KMgInP₂ (C2/m) | r2SCAN+rVV10 | electron mass (along b): 0.12 m_e | electron mass (at 17° from the normal to the ab plane): 0.34 m_e | electron mass (at 17° from a): 0.42 m_e
KAgBeBr₄ (P2₁/m) | r2SCAN+rVV10 | electron mass (along b): 0.36 m_e | electron mass (at 12° from a): 0.37 m_e | electron mass (at 12° from the normal to the ab plane): 0.44 m_e
La2Se2S (Cmc21) | r2SCAN+rVV10 | electron mass (along a): 0.43 m_e | electron mass (along b): 0.49 m_e | electron mass (along c): 0.54 m_e
Ca₂Fe₃O₈ (P1̄) | r2SCAN+U | electron mass (at 16° from c): 1.3 m_e | electron mass (at 3° from a): 5.9 m_e
Na₅HF₄ (R3̄m) | DFT (r2SCAN) | electron mass (in the ab plane): 0.61 m_e | electron mass (along c): 0.50 m_e
α-CuMoO₄ (P1̄) | DFT (r2SCAN) | electron mass (at 7° from a): 6.3 m_e | electron mass (at 10° from c): 9.0 m_e
SmO(OH) (P2₁/m) | DFT (r2SCAN) | electron mass (along b): 0.40 m_e | electron mass (at 2° from the normal to the bc plane): 0.51 m_e | electron mass (at 2° from c): 0.59 m_e
ordered Sr₀.₅Ca₀.₅P (P6̄2m) | r2SCAN+rVV10 | electron mass (in the ab plane): 1.8 m_e | electron mass (along c): 0.16 m_e
ferroelectric CsH₂PO₄ | DFT (r2SCAN) | electron mass (at 7° from [10−1]): 0.46 m_e | electron mass (along b): 0.49 m_e | electron mass (at 21° from [101]): 0.50 m_e
TlGaPaCl₆ (P3̄1c) | r2SCAN+rVV10 | electron mass (in the ab plane): 48 m_e | electron mass (along c): 41 m_e
Li3Ce3PaSe8 (R-3m) | r2SCAN+rVV10 | electron mass (in the ab plane): 1.9 m_e | electron mass (along c): 1.1 m_e
KNi₂S₃ (R3̄m) | DFT (r2SCAN) | electron mass (in the ab plane): 0.41 m_e | electron mass (along c): 1.2 m_e
RbCaYCl6 (P-31c) | r2SCAN+rVV10 | electron mass (in the ab plane): 5.4 m_e | electron mass (along c): 20 m_e
W3MoSe8 (P-6m2) | r2SCAN+rVV10 | electron mass (in the ab plane): 0.61 m_e | electron mass (along c): 1.3 m_e
Ba3Nb2S9 (P21/c) | r2SCAN+rVV10 | electron mass (at 21° from [10−1]): 1.2 m_e | electron mass (along b): 1.3 m_e | electron mass (at 24° from [101]): 5.4 m_e
Cs₂(NH₃)H₂ (Cm) | DFT (r2SCAN) | electron mass (along b): 0.90 m_e | electron mass (at 25° from [101]): 1.1 m_e | electron mass (at 3° from [10−1]): 1.8 m_e
Rb₃(CO₃)F (R3̄c) | DFT (r2SCAN) | electron mass (in the ab plane): 0.54 m_e | electron mass (along c): 0.50 m_e
Ga₂SiO₄F₂ (Pnma) | DFT (r2SCAN) | electron mass (along b): 0.40 m_e | electron mass (along a): 0.41 m_e | electron mass (along c): 0.42 m_e
BiSeBr (P6₃mc) | r2SCAN+rVV10 | electron mass (in the ab plane): 0.27 m_e | electron mass (along c): 1.4 m_e
ZnCr₂(PO₄)₂ (C2/c) | r2SCAN+U | electron mass (along b): 2.3 m_e | electron mass (along c): 2.4 m_e | electron mass (normal to the bc plane): 40 m_e
Cu2NpBr6 (P21/c) | r2SCAN+rVV10 | electron mass (along b): 16 m_e
K₂Mg₂PoO₆ (C2/m) | DFT (r2SCAN) | electron mass (along b): 0.63 m_e | electron mass (at 7° from a): 0.65 m_e | electron mass (at 7° from the normal to the ab plane): 1.2 m_e
LiOsF₆ (R3̄) | DFT (r2SCAN) | electron mass (in the ab plane): 25 m_e | electron mass (along c): 18 m_e
TlThCl₅ (Immm) | r2SCAN+rVV10 | electron mass (along b): 1.4 m_e | electron mass (along a): 2.4 m_e | electron mass (along c): 39 m_e
BaPbSn2Se4 (P2/m) | r2SCAN+rVV10 | electron mass (along b): 0.12 m_e | electron mass (along [101]): 0.12 m_e | electron mass (along [10−1]): 0.65 m_e
C₃H₁₀N₁₀O₂ (P1̄) | r2SCAN+rVV10 | electron mass (at 3° from the normal to the ac plane): 12 m_e | electron mass (at 3° from a): 26 m_e
CdIn₄P₄Se (R3m) | r2SCAN+rVV10 | electron mass (in the ab plane): 0.086 m_e | electron mass (along c): 0.087 m_e
KEu(SeO₄)₂ (P1̄) | DFT (r2SCAN) | electron mass (at 13° from [10−1]): 18 m_e | electron mass (at 21° from [101]): 21 m_e
SrSn3Br8 (R-3m) | r2SCAN+rVV10 | electron mass (in the ab plane): 0.44 m_e | electron mass (along c): 11 m_e
C8H6N2O (P21/c) | r2SCAN+rVV10 | electron mass (at 3° from a): 1.9 m_e | electron mass (at 3° from the normal to the ab plane): 15 m_e | electron mass (along b): 35 m_e
AgInSnSe3 (Cmcm) | r2SCAN+rVV10 | electron mass (along a): 0.28 m_e | electron mass (along b): 0.44 m_e | electron mass (along c): 0.44 m_e
CsTl2F7 (Cmmm) | DFT (r2SCAN) | electron mass (along a): 0.37 m_e | electron mass (along c): 0.45 m_e | electron mass (along b): 0.50 m_e